First-principles data

| compound | space group | functional | result |
|---|---|---|---|
| ordered In₀.₅Ga₂.₅BO₆ | Pmn2₁, no. 31 | r2SCAN | density 5.87 g/cm³; cohesive energy 5.31 eV/atom |
| GaAsBr | R3̄m, no. 166 | r2SCAN+rVV10 | density 4.57 g/cm³; cohesive energy 3.09 eV/atom |
| corundum-type Mg4Ta2O9 | P-3c1 | r2SCAN | density 6.20 g/cm³; energy above competing phases -24 meV/atom; cohesive energy 6.32 eV/atom |
| intermetallic Ta₃Al | Pm3̄n, no. 223 | r2SCAN | density 13.61 g/cm³; energy above competing phases 72 meV/atom; cohesive energy 7.02 eV/atom; states at Fermi level 1.35 per eV per atom |
| NaCa3SbO6 | R-3c | r2SCAN | density 4.20 g/cm³; energy above competing phases -3 meV/atom; cohesive energy 5.06 eV/atom |
| Na2PtH2 | I4/mmm | PBEsol | density 5.75 g/cm³; states at Fermi level 0.07 per eV per atom |
| thallium zinc iodide (Tl₂ZnI₄) | P2₁, no. 4 | r2SCAN+rVV10 | density 6.02 g/cm³; energy above competing phases 1 meV/atom; cohesive energy 2.45 eV/atom |
| Ca3Cu4Cd4 | I-43m | r2SCAN | density 5.67 g/cm³; energy above competing phases 97 meV/atom; cohesive energy 2.54 eV/atom; states at Fermi level 0.43 per eV per atom |